Simulation summary

Within vdW-DF, a nanosheet of ordered W0.5Mo0.5S2 (+2% uniaxial strain in its plane, at right angles to a shortest lattice vector) is found to have a strain energy of 4.384 meV atom⁻¹ and an in-plane uniaxial stress (+ tensile, − compressive) of 2.272 N/m.